GaAlBN3 in P3m1, at 12 GPa by LAK => direction-averaged hole mass m_h (harmonic mean) 0.613 m_e